bare Ru(0001), reaction C2F3O2* → CF3* + CO2 at a full inhibitor layer of CF3COOH (bound by CF3COOH → C2O2F3* + ½ H2; 6.3 per nm²), 1.57 nm² cell
functional: RPBE//r2SCAN+rVV10
remark: r2SCAN+rVV10 missed its lab check on layers' densities and losses; other bonds change too; the gaseous product is hardly bound there
reaction energy before product desorption: 2.21 eV

vitreous Si2N2O, reaction Si-O + HBr → Si-Br + H-O of one molecule with one Si-O bond, product state for one representative 1.63 Å bond, attacked Si coordinated to 2 O and 2 N, leaving O coordinated to 2 Si at 135° to that bond
functional: r2SCAN+rVV10
remark: a learned potential made the glass
atoms-in-molecules (AIM) charge on the Si undergoing attack: 3.05 e
QTAIM charge of the leaving O atom: -1.49 e
net Bader charge on the reacting molecule's Br: -0.71 e
Bader charge on the transferred H atom: 0.65 e

60°-aligned WSe2 (bottom)/MoSe2 (top) heterobilayer with stacking order AbA-CbC, stacking order: bottom → top, anions: uppercase, in-plane lattices: strained to match
functional: optB86b-vdW
remark: not checked against measurements
valence band maximum with respect to the top-surface vacuum level: -5.305 eV
E_CBM − E_vac (top side): -3.998 eV

amorphous oxide with a metal composition of In:Ga:Zn = 5:1:6, Ga atom (bonded to 5 O; 3.66 Å from the defect) at an O vacancy holding one H (charge -1; as H on metal; the missing O was bonded to 1 In and 3 Zn; nearest metals Zn at 1.6 Å, Zn at 1.8 Å, In at 2.0 Å, Zn at 2.2 Å and Zn at 3.1 Å)
functional: r2SCAN
remark: such values missed their lab check; a learned potential made the glass; it may ionize in a larger cell; metals trap two of the electrons, and in HSE06 such forms are almost never as stable as charge +1
⁷¹Ga quadrupole coupling constant (C_Q): -21.9 MHz
quadrupole asymmetry parameter η: 0.59

wurtzite AlN:Mg,Zr (12.5 cation% Mg, 12.5 cation% Zr, dopants filling adjacent basal cation planes sequentially), Al36Mg6Zr6N48 supercell, zero stress, monodomain
functional: PBEsol
remark: not checked against measurements
piezoelectric tensor element e33: 1.40 C/m2
piezoelectric tensor element e31: -0.50 C/m2
piezoelectric tensor element e15: -0.48 C/m2
effective e31 of a clamped film: -1.04 C/m2

the gas-phase reaction ZrCl(NH2)3 → ZrCl(NH2)2 + NH2
functional: PBE0-D3(BJ)
remark: not checked against measurements
bond dissociation enthalpy (BDE) at 298 K: 404.8 kJ/mol
ΔS_rxn at 298 K and 1 bar: 162 J/(mol K)

amorphous oxide with a metal composition of In:Ga:Zn = 1:1:4, O atom (bonded to 1 In, 1 Ga and 2 Zn; 3.19 Å from the defect) at an O vacancy (charge 0; the missing O was bonded to 1 In and 3 Zn; nearest metals Zn at 1.5 Å, Zn at 1.7 Å, Zn at 1.8 Å, In at 2.3 Å and Zn at 3.3 Å)
functional: LAK on r2SCAN geometries
remark: such values missed their lab check; a learned potential made the glass
oxygen-17 quadrupolar coupling C_Q: 3.91 MHz

amorphous In-Ga-Zn oxide (In:Ga:Zn = 1:4:1), Ga atom (bonded to 4 O; 3.60 Å from the defect) at an O vacancy holding one H (charge +1; as H on metal; the missing O was bonded to 3 Ga; nearest metals Ga at 1.8 Å, Ga at 2.0 Å, Ga at 2.1 Å, Ga at 2.8 Å and Ga at 3.4 Å)
functional: r2SCAN
remark: not checked against measurements; a learned potential made the glass; without the cell's charged background, about 0.2 eV higher per unit of positive charge; with the core hole its sign may differ
Ga 1s BE shift (initial state only) vs. mean Ga BE of the defect-free film: 0.56 eV
initial-state Ga 1s core-level binding energy shift relative to the same atom in the defect-free structure: 0.05 eV

a shorted capacitor of tetragonal (P4mm) PbTiO3 (001) between SrO-ended SrMoO3(001) electrodes, 17 cation planes thick, ending in TiO2, cubic perovskite SrMoO3 strained to fit the film, abrupt single-domain model
functional: r2SCAN+rVV10
remark: not checked against measurements; carriers spilled into the film in r2SCAN+rVV10, so barriers and fields reflect a pinned band edge, not the interface
zero-field out-of-plane polarisation of the structure at the centre of the film: 66.6 μC/cm²

monoclinic As2Se3 (P21/c), Si on Se's site, on the 4e site with 2 As neighbours at a mean 2.43 Å
functional: HSE06
remark: a charge may not be stable
ZPL energy for hole capture by the -1 charge state: 1.23 eV
relaxation energy for hole capture in charge state -1: 0.78 eV
average vibrational quantum for hole capture by a center of charge -1: 8 meV
S (Huang–Rhys, lower bound) for h⁺ capture at q = -1: 97.3
classical nonradiative hole-trapping barrier (defect charge -1 before capture): 0.06 eV

Ir(111) with adsorbed SiF2
functional: detailed balance with unit sticking on optB88-vdW//rev-vdW-DF2
remark: the same calculation in rev-vdW-DF2 missed its lab check on binding energies
log₁₀ of the desorption rate coefficient in s⁻¹ at 200 °C: -15.2
log₁₀ of the desorption rate coefficient in s⁻¹ at 300 °C: -9.6
log₁₀ of the desorption rate coefficient in s⁻¹ at 400 °C: -5.8

amorphous InZnO_x (In/Zn = 1/5), O atom (bonded to 1 In and 3 Zn; 2.87 Å from the defect) at an O vacancy holding one H (charge -1; as H on metal; the missing O was bonded to 4 Zn; nearest metals Zn at 1.8 Å, Zn at 1.9 Å, Zn at 2.4 Å, Zn at 2.6 Å and Zn at 3.2 Å)
functional: r2SCAN
remark: not checked against measurements; a learned potential made the glass; it may ionize in a larger cell; metals trap two of the electrons, and in HSE06 such forms are almost never as stable as charge +1; without the cell's charged background, about 0.2 eV higher per unit of positive charge; with the core hole its sign may differ
O 1s BE shift (initial state only) vs. mean O BE of the defect-free film: 0.76 eV
initial-state O 1s core-level binding energy shift relative to the same atom in the defect-free structure: 0.12 eV

an adlayer of atomic H on Rh(111), 1.01 nm² cell
functional: rev-vdW-DF2
work function of the adsorbate-covered surface at 7.9 per nm²: 5.46 eV
average Bader charge per adsorbate at a coverage of 7.9 nm⁻²: -0.16 e
work function of the adsorbate-covered surface at 9.9 per nm²: 5.47 eV
average Bader charge per adsorbate at a coverage of 9.9 nm⁻²: -0.15 e
work function of the adsorbate-covered surface at 11.9 per nm²: 5.45 eV
average Bader charge per adsorbate at a coverage of 11.9 nm⁻²: -0.14 e

amorphous oxide with a metal composition of In:Ga:Zn = 1:2:1, O atom (neighbours Ga at 1.85 Å (which has 4 O), Zn at 1.90 Å (4 O), Zn at 1.97 Å (5 O)), non-defective cell, melt-quench realization 3, spectrum broadened by 1 eV, photon energies calibrated using the experimental ZnO peak
functional: LAK with a full core hole on r2SCAN geometries
remark: such values missed their lab check; a learned potential made the glass
X-ray absorption onset E_onset at the O K edge (0.25 Mb criterion): 532.01 eV
spectral centroid E_c of the oxygen K-edge absorption in the range 528 to 548 eV: 538.46 eV
O K-edge NEXAFS peak position (1st of 2): 534.4 eV
E_peak (O K-edge XAS, 2nd of 2 peaks): 539.9 eV

pristine W(110) compared to a-SiO2 with a surface OH density of 4.1 per nm², initial uptake of HfCl4 after the inhibitor trichloro(propyl)silane (100 Pa; a layer with a one-molecule gap in each cell wherever it stays), precursor partial pressure 10 Pa
functional: transition-state theory on optB88-vdW//r2SCAN+rVV10 (no better than guessing on published processes)
remark: r2SCAN+rVV10 missed its lab check on sticking probabilities; first steps on ideal surfaces, not a film's selectivity; one patch of a glass that a learned potential made; the slab has a lower form; this approach missed its lab check on selectivity; uptake on W(110) is rough
log10 of the relative uptake rate on W(110) versus SiO2 at 150 °C: 0.0
log10 of the relative uptake rate on W(110) versus SiO2 at 250 °C: 0.0

NiAl (Pm-3m), fluorine interstitial, P_HF = P_H2 = 1 bar, solid solution only, compounds not considered
functional: r2SCAN
remark: not checked against measurements
base-10 logarithm of the solid solubility of fluorine at 100 °C in atoms per matrix atom: -42.9
base-10 logarithm of the solid solubility of fluorine at 400 °C in atoms per matrix atom: -25.4
base-10 logarithm of the solid solubility of fluorine at 800 °C in atoms per matrix atom: -17.3

NiSi2 (Fm-3m), unsupported 1.79-nm-thick nanosheet with (100) faces, made, 13 atomic layers thick, Si-terminated top and bottom, current in the [011] direction at 300 K
functional: PBEsol on rescaled r2SCAN geometries
remark: not checked against measurements
ballistic Landauer conductance per width: 14.8 G₀/nm
Sharvin conductance per unit area: 0.639 ×10¹⁵ S/m²
ballistic conductance per unit area normalised by its bulk value: 1.09
conductivity normalised by its bulk value at the same constant τ: 1.11

gas-phase reaction BiEt3 → BiEt2 + Et
functional: ωB97M-V//PBE0-D3(BJ)
remark: not checked against measurements
bond dissociation enthalpy (BDE) at 298 K: 198.0 kJ/mol
Gibbs free energy change of the reaction at 298 K and 1 bar: 140 kJ/mol
Gibbs free energy change of the reaction at 500 K and 1 bar: 99 kJ/mol
Gibbs free energy change of the reaction at 700 K and 1 bar: 59 kJ/mol

single copper atom on the (100) face of tungsten
functional: RPBE
remark: the same calculation in r2SCAN+rVV10 missed its lab check on barriers
adatom migration barrier for hopping in the most favourable direction: 0.506 eV
second-lowest directional hopping barrier for surface diffusion: 0.625 eV

fluorite CoSi2(110) roughened by a half-monolayer strip of its own atoms between two straight steps, step-step distance approx. 15.9 Å, in-plane cell area 120 Å²
functional: r2SCAN + Boltzmann transport
remark: this method missed its lab check on pure metals; the bare face reconstructs in this cell
diffuse scattering fraction 1 - p (0 for specular scattering): 0.456
surface-scattering contribution to the resistivity–thickness product per surface, thick-film limit, averaged over current directions: 7.90 μΩ cm nm
single-surface contribution to Δρ·d in a thick film with [1-10] current parallel to the steps: 3.01 μΩ cm nm
excess resistivity–thickness product per surface in the thick-film limit, with current along [001] normal to the step edges: 12.97 μΩ cm nm

hexagonal GaN, aluminum substitutional on gallium complexed with a fluorine substitutional on nitrogen, lowest-energy structure taken separately for each charge
functional: DD-r2SCAN
remark: not checked against measurements
relaxation volume in charge state 0: 3.6 Å3
rate of change of formation energy with (001) in-plane biaxial tensile strain at charge 0: 28 meV/%
strain derivative of the defect formation energy for uniaxial stress along [100] (tensile strain positive), charge state 0, minimum over defect orientations: -39 meV/%
maximum ∂E_form/∂ε over orientations, uniaxial tension along [100] with lateral relaxation, charge state 0: 93 meV/%

amorphous oxide with a metal composition of In:Ga:Zn = 3:1:1, O atom (bonded to 2 In, 1 Ga and 1 Zn; 2.74 Å from the defect) at an O vacancy (charge 0; the missing O was bonded to 1 In and 2 Ga; nearest metals Ga at 1.6 Å, In at 1.7 Å, Ga at 2.4 Å, Zn at 2.6 Å and In at 3.4 Å)
functional: r2SCAN
remark: not checked against measurements; a learned potential made the glass; with the core hole its sign may differ
O 1s BE shift (initial state only) vs. mean O BE of the defect-free film: -0.21 eV
initial-state O 1s core-level binding energy shift relative to the same atom in the defect-free structure: -0.01 eV

Y on Hf's site near the interface of monoclinic HfO2(001) on amorphous SiO2, 0.9 Å into the monoclinic HfO2 from interface 2, at a site bonded to 7 O
functional: r2SCAN
remark: one site in one model; a metastable level in HSE06; the same calculation in HSE06 missed its lab check
E_t − E_V (+1/0, m-HfO2): 0.55 eV
E_t − E_V (0/-1, m-HfO2): 0.81 eV

HCO on F-precovered Mo(110) (7.1 F/nm²), A = 1.12 nm²
functional: optB88-vdW//rev-vdW-DF2
remark: the same calculation in rev-vdW-DF2 missed its lab check on clean surfaces; the layer rearranges into a higher form than its reference, and a lower one may exist
formation energy relative to CH4(g), H2O(g) and H2(g): 0.68 eV
change in adsorbate binding energy from the clean surface (positive = weakened, negative = strengthened): 0.52 eV

Ba-substituted Pbca ZrO2 (antipolar orthorhombic), Ba/(all cations) = 3.12%, compensating O vacancy site fraction = 1.56%, Zr31BaO63 SQS supercell, one configuration, matched to the polar phase's (111) plane at +1% biaxial strain, own lowest-energy orientation
functional: r2SCAN+rVV10
average Bader charge of Ba: 1.54 e
average Bader charge of Zr: 2.69 e
average Bader charge of O: -1.35 e

gaseous C2H3, name: vinyl radical
functional: binary-encounter-Bethe (BEB) theory on Hartree-Fock orbitals with an ωB97M-V threshold
remark: not checked against measurements
total electron-impact ionization cross section at 10 eV: 0.0894 Å²
total electron-impact ionization cross section at 12 eV: 0.458 Å²
total electron-impact ionization cross section at 15 eV: 1.05 Å²
total electron-impact ionization cross section at 20 eV: 2.06 Å²
total electron-impact ionization cross section at 30 eV: 3.64 Å²
total electron-impact ionization cross section at 50 eV: 4.91 Å²

amorphous oxide with a metal composition of In:Ga:Zn = 1:3:6, O atom (bonded to 1 In and 3 Zn at 1.90 to 2.18 Å), pristine structure from quench run 3
functional: r2SCAN
remark: such values missed their lab check; a learned potential made the glass
oxygen-17 quadrupolar coupling C_Q: 3.05 MHz
quadrupole asymmetry parameter η: 0.21

wurtzite AlN co-doped with Mg (8.33% of cation sites) and Si (8.33% of cation sites), (0001) film, 0% epitaxial strain, one Al40Mg4Si4N48 SQS supercell, single-domain state
functional: r2SCAN
remark: the same calculation in r2SCAN+rVV10 missed its lab check
piezoelectric modulus d33,f of a laterally clamped film along the surface normal: 3.97 pm/V

Si(100)-(2×1) surface with every surface dimer terminated by one H per atom, etch step (*Si)2(*SiH)GeF + HF(g) → (*Si)2GeF2 + *SiH2 (HF breaking the Ge-Si dimer bond; Ge in place of the reacting Si atom), cell area 1.18 nm²
functional: transition-state theory on rev-vdW-DF2//r2SCAN+rVV10
remark: r2SCAN+rVV10 missed its lab check on barriers
log10 of the reaction rate per free site (s⁻¹) from the gas at 1 Torr and 25 °C: -13.4
log10 of the reaction rate per free site (s⁻¹) from the gas at 1 Torr and 250 °C: -6.3
log10 of the reaction rate per free site (s⁻¹) from the gas at 1 Torr and 600 °C: -2.4
log10 k_ads→TS (s⁻¹) at 25 °C, adsorbed state as reactant: -10.2
log10 k_ads→TS (s⁻¹) at 250 °C, adsorbed state as reactant: -0.4
log10 k_ads→TS (s⁻¹) at 600 °C, adsorbed state as reactant: 4.9

aqueous cleavage of the Si-N bond of Si(SiH3)(NH2)2-NHSiH3 (a cluster model of silicon-rich nitride) by F⁻, 1 M etchant, 3 more waters treated explicitly, associative channel
functional: PBE0-D3(BJ)/SMD//B3LYP-D4
remark: this method missed its lab check; the change with temperature is unreliable; the vibrations don't confirm a saddle; ωB97M-V's Si-N barriers are far below those from measured etch rates
log10(k_Eyring/s⁻¹) per bond at 80 °C with 1 mol/L etchant: -0.6

Ge at the coincidence interface of Cu(111) with β-Si3N4(0001), one solute atom per 0.50 nm², matched at 9:1 surface cells, rotated by 0°, Si3N4 strained by -0.3% and -0.3%
functional: PBEsol
remark: the same calculation in r2SCAN missed its lab check; an idealized interface, with no sites tried inside the Si3N4; the conductor would break within itself first; the fracture surfaces are metastable; includes a transfer of charge that parted faces wouldn't have
change in Griffith work of interfacial separation per solute atom (Rice-Wang, negative if embrittling), solute on the Si3N4 fracture surface: 0.25 eV

amorphous oxide with a metal composition of In:Ga:Zn = 4:1:1, In atom (bonded to 6 O at 2.08 to 2.37 Å), pristine structure from quench run 2
functional: r2SCAN with semicore states
remark: such values missed their lab check, which had only other elements; a learned potential made the glass; the sign means little, as η is near 1
¹¹⁵In NMR quadrupolar coupling parameter C_Q: 261 MHz